Calculated properties

crystal  system  functional  remark  result
clean Ru(0001) surface  reaction Ru(tmm)(CO)3 → Ru(tmm)(CO)2* + CO* (Ru(tmm)(CO)3 = tricarbonyl(trimethylenemethane)ruthenium) at a full inhibitor layer of (dimethylamino)trimethylsilane (bound by SiMe3(NMe2) → SiC5H14N* + ½ H2; 1.9 per nm²), less one molecule per cell,, surface cell area 1.57 nm², p = 10 Pa  transition-state theory on optB88-vdW//r2SCAN+rVV10  not checked against measurements; no saddle was found; the products lie above the transition state; with estimated vibrations  log10 of the site-normalised forward rate (s⁻¹) at 250 °C, reverse step neglected 4.2
TiN(111) terminated by a full O overlayer where the next N plane would sit, with one H per three O  reaction SiMe2(NMe2)2 → SiC6H18N2(H)* (in which the surface's O-H bond parts, with what it took from the surface in brackets; SiMe2(NMe2)2 = bis(dimethylamino)dimethylsilane), surface cell area 0.93 nm², p = 10 Pa  transition-state theory on optB88-vdW//r2SCAN+rVV10  r2SCAN+rVV10 missed its lab check on sticking probabilities; no saddle was found  log10 of the site-normalised forward rate (s⁻¹) at 250 °C, reverse step neglected 4.3
molybdenum (110) surface with an ordered (2×1) oxygen adlayer in three-fold hollows at half-monolayer coverage  reaction Hf(NMe2)4 → HfC6H18N3* + C2H6N* (Hf(NMe2)4 = tetrakis(dimethylamido)hafnium), surface cell area 1.12 nm², p = 10 Pa  transition-state theory on r2SCAN+rVV10  this method missed its lab check on sticking probabilities; no saddle was found; the adsorbed molecule has a nearly broken bond  log10 of the site-normalised forward rate (s⁻¹) at 250 °C, reverse step neglected 4.1
clean Co(0001) surface  reaction MoO2Cl2 → MoO2Cl* + Cl* at a full inhibitor layer of ethanol (bound by EtOH → C2H5O* + ½ H2; 5.4 per nm²), less one molecule per cell,, surface cell area 1.47 nm², p = 10 Pa  transition-state theory on optB88-vdW//r2SCAN+rVV10  not checked against measurements; a higher saddle may lie on the way; the reference layer relaxed to a lower form; with estimated vibrations  log10 of the site-normalised forward rate (s⁻¹) at 400 °C, reverse step neglected 4.2
adsorbate-free Si<sub>0.5</sub>Ge<sub>0.5</sub>(100) with p(2×2) dimer buckling  reaction BCl3 → BCl2* + Cl*, surface cell area 1.22 nm², p = 10 Pa  transition-state theory on r2SCAN+rVV10  this method missed its lab check on sticking probabilities; no saddle was found; one random arrangement of the alloy  log10 of the site-normalised forward rate (s⁻¹) at 250 °C, reverse step neglected 4.3
clean W(110) surface  reaction HfCp2Me2 → Hf(C5H5)2Me* + Me* (HfCp2Me2 = bis(cyclopentadienyl)dimethylhafnium) at a full inhibitor layer of bis(dimethylamino)dimethylsilane (bound by SiMe2(NMe2)2 → SiC4H12N* + C2H6N*; 1.3 per nm²), less one molecule per cell,, surface cell area 1.48 nm², p = 10 Pa  transition-state theory on rev-vdW-DF2//r2SCAN+rVV10  not checked against measurements; with estimated vibrations  log10 of the site-normalised forward rate (s⁻¹) at 250 °C, reverse step neglected 4.1
clean Cu(111) surface  reaction SiH2I2 → SiH2I* + I* at a full inhibitor layer of butanethiol (bound by BuSH → C4H9S* + ½ H2; 6.1 per nm²), less one molecule per cell,, surface cell area 1.48 nm², p = 10 Pa  transition-state theory on optB88-vdW//r2SCAN+rVV10  not checked against measurements; with estimated vibrations  log10 of the site-normalised forward rate (s⁻¹) at 400 °C, reverse step neglected 2.6
bare amorphous HfO2  reaction MoO2Cl2 → MoO2Cl* + Cl*, 1.19 nm² cell, gas at 10 Pa  transition-state theory on r2SCAN+rVV10  this method missed its lab check on sticking probabilities; no saddle was found; one patch of a glass that a learned potential made; the path is probably at a poor site  log10 of the site-normalised forward rate (s⁻¹) at 250 °C, reverse step neglected 4.2
GaN(0001) with three OH and one H<sub>2</sub>O per four surface Ga atoms  reaction SiMe3(NMe2) → SiC5H15N(H)* (in which the surface's O-H bond parts, with what it took from the surface in brackets; SiMe3(NMe2) = (dimethylamino)trimethylsilane), surface cell area 1.05 nm², p = 10 Pa  transition-state theory on r2SCAN+rVV10  this method missed its lab check on sticking probabilities; no saddle was found; the polar slab has an unscreened field; the slab has a lower form  log10 of the site-normalised forward rate (s⁻¹) at 250 °C, reverse step neglected 4.3
amorphous WO<sub>3</sub> slab with a surface OH density of 4.1 per nm², modeling the native oxide on tungsten  reaction aniline → C6H7N(H)* (in which the surface's O-H bond parts, with what it took from the surface in brackets), surface cell area 1.46 nm², p = 10 Pa  transition-state theory on rev-vdW-DF2//r2SCAN+rVV10  this method missed its lab check on sticking probabilities; no saddle was found; one patch of a glass that a learned potential made  log10 of the site-normalised forward rate (s⁻¹) at 250 °C, reverse step neglected 4.4